thermal ALD of Al3Sc on Al/Sc-terminated Al3Sc(111) from Sc(acac)3, then Al(N(CH3)2)3, then H2, doses: 10 Pa for 2 s then 100 Pa for 10 s then 100 Pa for 10 s, with 5 s purges, acac: acetylacetonate by a mean-field microkinetic model on optB88-vdW//rev-vdW-DF2 (worse than guessing on published processes) (remark: this model missed its lab check; the model has no sink for the precursor's carbon, so any that stays limits growth; saturation is unsure, as dense layers rebuild the surface; no growth of Al3Sc, with solid AlN favoured; that may be false, as this functional puts deposition too far uphill) -> net Al loading per cycle at T = 300 °C 0.0077 atoms/nm², net Sc loading per cycle at T = 300 °C 0.00 atoms/nm²